DFT results

Crystal & Space group & Theory & Bulk modulus [GPa] \\
\hline
Ag$_{3}$ScCl$_{6}$ & R$\bar{3}$, no. 148 & MACE-MPA-0 (machine-learned potential) & 35 \\